r²SCAN+SOC run on indium tin sulfide (In2Sn3S7) (P2_1/m, #11) (remark: The undoped crystal's own electrons and holes change the coefficient by 10 μV/K or more up to 10¹⁸ per cm³ at 600 K and up to 10¹⁹ at 900 K, and the second set's often at heavier doping and lower temperature too. Those values hang on the gap, and on giving electrons and holes the same relaxation time. r2SCAN usually makes a gap too narrow. HSE06 gives these bands a gap of 1.02 eV) finished: undoped conductivity over relaxation time (best conducting, 300 K) = 5.7e-06 ×10¹⁸ per Ω m s, undoped conductivity over relaxation time (second, 300 K) = 5.3e-06 ×10¹⁸ per Ω m s
r²SCAN+SOC run on zinc indium gallium oxide (Zn4InGaO7) (P6_3/mmc, #194) finished: undoped conductivity over relaxation time (900 K) = 0.00075 ×10¹⁸ per Ω m s
HSE06 run on praseodymium zinc phosphide (PrZn3P3) (P6_3/mmc, #194) finished: undoped conductivity over relaxation time (300 K) = 0.00039 ×10¹⁸ per Ω m s, undoped conductivity over relaxation time (600 K) = 0.091 ×10¹⁸ per Ω m s, undoped conductivity over relaxation time (900 K) = 0.71 ×10¹⁸ per Ω m s
HSE06+SOC run on intermetallic LiSrBi (Pnma, #62) finished: undoped conductivity over relaxation time (c, 300 K) = 5.6e-05 ×10¹⁸ per Ω m s, undoped conductivity over relaxation time (c, 600 K) = 0.025 ×10¹⁸ per Ω m s, undoped conductivity over relaxation time (c, 900 K) = 0.27 ×10¹⁸ per Ω m s
HSE06+SOC run on YCuSnSe2S (Cmcm, #63) finished: undoped conductivity over relaxation time (900 K) = 6.5e-05 ×10¹⁸ per Ω m s
HSE06+SOC run on calcium copper nitride (CaCuN) (P4_2/mmc, #131) finished: undoped conductivity over relaxation time (a, 900 K) = 0.0092 ×10¹⁸ per Ω m s, undoped conductivity over relaxation time (c, 900 K) = 0.00079 ×10¹⁸ per Ω m s
HSE06 run on antiperovskite Sm3TlC finished: undoped conductivity over relaxation time (300 K) = 6.0 ×10¹⁸ per Ω m s, undoped conductivity over relaxation time (600 K) = 12 ×10¹⁸ per Ω m s, undoped conductivity over relaxation time (900 K) = 20 ×10¹⁸ per Ω m s
r²SCAN+SOC run on BaYCuTe2S (Cmcm, #63) (remark: The undoped crystal's own electrons and holes change the coefficient by 10 μV/K or more up to 10¹⁹ per cm³ at 900 K, and the second set's often at heavier doping and lower temperature too. Those values hang on the gap, and on giving electrons and holes the same relaxation time. r2SCAN usually makes a gap too narrow. HSE06 gives these bands a gap of 1.06 eV) finished: undoped conductivity over relaxation time (300 K) = 2e-06 ×10¹⁸ per Ω m s
HSE06+SOC run on copper magnesium tin sulfide (Cu2MgSn3S8) (R-3m, #166) finished: undoped conductivity over relaxation time (a, 900 K) = 0.0031 ×10¹⁸ per Ω m s, undoped conductivity over relaxation time (c, 900 K) = 0.0028 ×10¹⁸ per Ω m s
r²SCAN+SOC run on SrYCuTe2S (Cmcm, #63) (remark: The undoped crystal's own electrons and holes change the coefficient by 10 μV/K or more up to 10¹⁸ per cm³ at 900 K, and the second set's often at heavier doping and lower temperature too. Those values hang on the gap, and on giving electrons and holes the same relaxation time. r2SCAN usually makes a gap too narrow. HSE06 gives these bands a gap of 1.04 eV) finished: undoped conductivity over relaxation time (a, 300 K) = 2.4e-06 ×10¹⁸ per Ω m s, undoped conductivity over relaxation time (b, 300 K) = 1.2e-06 ×10¹⁸ per Ω m s, undoped conductivity over relaxation time (c, 300 K) = 7.1e-07 ×10¹⁸ per Ω m s
HSE06+SOC run on AgIn3As2S2 (P-4m2, #115) finished: undoped conductivity over relaxation time (a, 600 K) = 0.0057 ×10¹⁸ per Ω m s, undoped conductivity over relaxation time (a, 900 K) = 0.096 ×10¹⁸ per Ω m s, undoped conductivity over relaxation time (c, 600 K) = 0.0044 ×10¹⁸ per Ω m s, undoped conductivity over relaxation time (c, 900 K) = 0.074 ×10¹⁸ per Ω m s
r²SCAN+SOC run on iridium disulfide (Pnma, #62) (remark: The undoped crystal's own electrons and holes change the coefficient by 10 μV/K or more up to 10¹⁸ per cm³ at 600 K and up to 10²⁰ at 900 K, and the second set's often at heavier doping and lower temperature too. Those values hang on the gap, and on giving electrons and holes the same relaxation time. r2SCAN usually makes a gap too narrow. HSE06 gives these bands a gap of 1.11 eV) finished: undoped conductivity over relaxation time (c, 900 K) = 0.22 ×10¹⁸ per Ω m s
HSE06+SOC run on Ca4N2S (Cmcm, #63) finished: undoped conductivity over relaxation time (900 K) = 4.7e-05 ×10¹⁸ per Ω m s
HSE06+SOC run on barium zinc bismuth phosphide (Ba2ZnBiP) (P2_1/m, #11) finished: undoped conductivity over relaxation time (best conducting, 300 K) = 2.2e-05 ×10¹⁸ per Ω m s, undoped conductivity over relaxation time (second, 300 K) = 6e-06 ×10¹⁸ per Ω m s, undoped conductivity over relaxation time (third, 300 K) = 4.5e-06 ×10¹⁸ per Ω m s
HSE06+SOC run on Ag2HgSnSe2S2 (Fmm2) finished: undoped conductivity over relaxation time (c, 300 K) = 1e-05 ×10¹⁸ per Ω m s, undoped conductivity over relaxation time (c, 600 K) = 0.010 ×10¹⁸ per Ω m s, undoped conductivity over relaxation time (c, 900 K) = 0.14 ×10¹⁸ per Ω m s
r²SCAN+SOC run on zinc indium sulfide (Zn3In2S6) (P3m1, #156) (remark: The undoped crystal's own electrons and holes change the coefficient by 10 μV/K or more up to 10¹⁹ per cm³ at 600 K and up to 10¹⁹ at 900 K, and the second set's often at heavier doping and lower temperature too. Those values, of which some even have their sign reversed, hang on the gap, and on giving electrons and holes the same relaxation time. r2SCAN usually makes a gap too narrow. HSE06 gives these bands a gap of 0.74 eV) finished: undoped conductivity over relaxation time (c, 300 K) = 0.0029 ×10¹⁸ per Ω m s, undoped conductivity over relaxation time (c, 600 K) = 0.14 ×10¹⁸ per Ω m s, undoped conductivity over relaxation time (c, 900 K) = 0.52 ×10¹⁸ per Ω m s